Computed values

At the PBEsol (partly with r2SCAN force constants) + T-matrix and Boltzmann transport level, a Cr_i center in boron nitride (space group F-43m) (defect conc. 1E20/cm³, charge 0) (remark: the same calculation in r2SCAN missed its lab check; from a small supercell, whose images affect the defect strongly; rough, as a distortion around the defect is nearly unstable) shows a mean phonon-defect scattering rate from the force-constant change alone (3 THz) of 120 ns⁻¹, a mean phonon-defect scattering rate from the force-constant change alone (4 THz) of 680 ns⁻¹, a mean phonon-defect scattering rate from the force-constant change alone (6 THz) of 84 ns⁻¹, a mean phonon-defect scattering rate from the force-constant change alone (8 THz) of 130 ns⁻¹, a mean phonon-defect scattering rate from the force-constant change alone (12 THz) of 250 ns⁻¹ and a mean phonon-defect scattering rate from the force-constant change alone (16 THz) of 220 ns⁻¹. At the rev-vdW-DF2 level, the band of the Al-Cl stretch of Cl bonded to Al (one mode per cell) at the reacting site after the step O-AlCl2* + H2O → O-AlCl(OH)* + HCl (earlier: AlCl3 monomer binds at O-H and loses Cl as HCl) on amorphous InGaZnO4 with a surface OH density of 6.9 nm⁻² (lateral cell size 1.2 nm²) (remark: one small patch, and a learned potential made the glass; the product may have lower forms) shows a mean length of the stretching bonds of 2.122 Å. According to r²SCAN, an Au_Ti center in rutile (titania) (m = 1 μB (q = 0) and 0 μB (q = -1), metastable geometry for q = 0 and -1) (remark: one charge is never the lowest (negative U); depends on the cell's size; a lower state was found; such energies were too low in their lab check) has a vertical emission energy if radiative (electron capture at charge 0) of 0.42 eV and a vertical photoionization energy (electron release from charge -1) of 2.17 eV. According to r²SCAN, an O atom (bonded to 3 Ga; 3.25 Å from the defect) at an O vacancy holding one H (charge +1; as H on metal; the missing O was bonded to 3 Ga; nearest metals Ga at 1.7 Å, Ga at 2.1 Å, Ga at 2.2 Å, Ga at 3.4 Å and Ga at 3.6 Å) in amorphous In-Ga-O with In:Ga = 1:5 (remark: not checked against measurements; a learned potential made the glass; the structure isn't a minimum in HSE06; without the cell's charged background, about 0.2 eV higher per unit of positive charge; with the core hole its sign may differ) has an initial-state O 1s binding-energy shift (relative to its element's mean in the defect-free film) of -0.23 eV and an initial-state O 1s binding-energy shift (relative to the same atom without the defect) of -0.07 eV. At the r2SCAN+rVV10 level, In-Y co-doped h-BN-like AlN (16.7% In, 16.7% Y of cation sites), constrained to be planar (0 GPa, Al32In8Y8N48 quasirandom supercell, single configuration) shows a volume per cation site of 23.51 Å³ and a c/a ratio of 1.297. According to r2SCAN-D4/SMD//B3LYP-D4, the reaction of H3PO4 in water that cleaves the Ti–N bond of Ti(NH2)3–NHTi(NH2)3, a cluster model of N-rich Ti nitride (explicit solvation by 3 extra H2O, etchant conc. 1 M, alternate mechanism to the lowest found, via initial addition of the new ligand to the metal) (remark: this method missed its lab check; the metal has fewer neighbors than in many solids, so may react far more easily than its film; the metal may hold too few waters; ωB97M-V's barriers on metals are below measured ones; forms with a further bridge, which can be much lower, were left out) has a Gibbs energy barrier at 25 °C (largest rise from the reactants or any minimum reached first) of 53.3 kJ/mol. At the HSE level, the (Y_Hf–Sr_Hf) defect complex in ordered Hf0.5Zr0.5O2 (space group Pc) (polar orthorhombic, layer-by-layer Hf/Zr ordering on (001), defect charge 0, total spin 1/2, defect point group ≈ C1) (remark: a lower, rearranged state exists) shows a net spin on all the Hf atoms of -0.01 electrons, a net spin on all the O atoms of 1.04 electrons, a net spin on all the Sr atoms of 0.00 electrons, a net spin on all the Y atoms of 0.00 electrons and a net spin on all the Zr atoms of -0.03 electrons. According to RPBE//rev-vdW-DF2, SiH2CH3 adsorbed on Cl-precovered (8.9 nm⁻²) Si-terminated Mo3Si(110) (simulation cell of 1.35 nm² in the surface plane) (remark: the same calculation in rev-vdW-DF2 missed its lab check on clean surfaces; the layer rearranges into a higher form than its reference, and a lower one may exist) has a formation energy (against CH4(g), SiH4(g) and H2(g)) of 2.11 eV and a change in adsorption energy from the clean surface (positive if weaker) of 2.52 eV. At the HSE06 on r2SCAN geometries level, an O atom (bonded to 1 In and 3 Zn; 2.78 Å from the defect) at an O vacancy holding one H (charge +1; as H on metal; the missing O was bonded to 1 Ga and 3 Zn; nearest metals Zn at 2.0 Å, Zn at 2.2 Å, Ga at 2.3 Å, Zn at 2.7 Å and Zn at 3.3 Å) in amorphous mixed oxide of indium, gallium and zinc in the atomic proportions 2:1:2 (remark: such values missed their lab check; a learned potential made the glass; the sign means little, as η is near 1) shows a quadrupole coupling C_Q of ¹⁷O of -3.09 MHz. At the r2SCAN ΔSCF level, an added N atom (bonded to 1 Ta at 1.85 Å and 2 Hf at 2.14 to 2.19 Å; 2.1 Å into the amorphous HfO2 from the electrode's outer plane) at N on O's site (2.1 Å into the amorphous HfO2 from the electrode's outer plane) in a stack of amorphous HfO2 between TaN(001) electrodes with 4.8 more O per nm² (remark: atoms' shifts narrowly missed their lab check; one small model of the interface; the stack has a lower, rebuilt form; includes a wider rearrangement of the stack) shows a core-level N 1s binding energy (from the Fermi level, calibrated to one measured line) of 396.26 eV and a core-level N 1s binding-energy shift (relative to the mean line inside the electrode without the defect) of -1.76 eV. At the G0W0@ωB97X-D3(BJ)//ωB97X-D3(BJ) level, gaseous HfBr(NMe2) (name: bromo(dimethylamido)hafnium) (remark: not checked against measurements; the spin-orbit correction may lower a closed shell slightly too much) shows a binding energy of occupied level 7 (counted from the highest, with levels of like energy grouped) of 13.7 eV, a binding energy of occupied level 8 (counted from the highest, with levels of like energy grouped) of 14.5 eV, a binding energy of occupied level 9 (counted from the highest, with levels of like energy grouped) of 15.7 eV, a binding energy of occupied level 10 (counted from the highest, with levels of like energy grouped) of 16.2 eV, a binding energy of occupied level 11 (counted from the highest, with levels of like energy grouped) of 20.5 eV and a binding energy of occupied level 12 (counted from the highest, with levels of like energy grouped) of 23.1 eV. According to HISS, a Ge DB (Ge_2Si back-bonded) near SiO2/relaxed Si0.25Ge0.75(001) (0.5 Å into the Si0.25Ge0.75 from interface 2, total charge 0, reaction: Ge• + NH3 → Ge-NH2 + H) (remark: one path at one site in one model; the bonds that change differ from those named; the released atom ends up bonded, not free; an end point may not be fully relaxed; the reactants have a lower arrangement; not checked against measurements) has a forward barrier of 1.15 eV and a reaction energy (final less initial state) of 0.51 eV. According to r²SCAN, a Mo_Ga center in beta-gallium(III) oxide (Ga sublattice position coordinated by 4 O atoms, mean separation 1.84 Å, total spin magnetization 0 μB (charge state +3), 1 μB (charge state +2), metastable state of the +2 defect) (remark: such values missed their lab check) has a relaxation energy (charge +3, from the geometry of charge +2) of 1.14 eV, a Huang Rhys factor (charge +3, from the geometry of charge +2) of 41, an effective phonon energy (charge +3, along the +3/+2 configuration coordinate) of 23 meV, a relaxation energy (charge +2, from the geometry of charge +3) of 1.19 eV, a Huang Rhys factor (charge +2, from the geometry of charge +3) of 42 and an effective phonon energy (charge +2, along the +3/+2 configuration coordinate) of 24 meV. According to r2SCAN+rVV10, an orthorhombic (Pca2_1) ZrO2(111) ferroelectric capacitor with Ru(0001) electrodes at zero bias (6 cation planes thick, hcp Ru strained to fit the film, abrupt single-domain model, polarization counted from cubic fluorite, with 1/2 N added for each outermost cation at its top interface, polarized away from the top interface, at the interface that the polarization points away from) (remark: not checked against measurements) has a greatest height of the film's O beyond its outermost cations of 1.35 Å. According to DD-r2SCAN, Ba on Hf's site next to Ta on Hf's site in monoclinic HfO2 (space group P21/c) (net spin 0 μB at charge -1 and 1 μB at charge -2) (remark: the host also self-traps holes; such values missed their lab check) has a vertical emission energy if radiative (hole capture at charge -2) of 4.39 eV and a vertical photoionization energy (hole release from charge -1) of 6.38 eV. At the HSE level, N_O near the a-Al2O3/a-InGaZnO4 interface (layer: amorphous InGaZnO4, distance from interface 2: 2.7 Å, bonded atoms: 1 Ga + 2 In + 1 Zn) (remark: one site in one model; the defect moves or rebonds away from this site; this method missed its lab check) shows an isotropic N-14 hyperfine coupling of the atom with the most spin (charge state +4) of 43.9 MHz.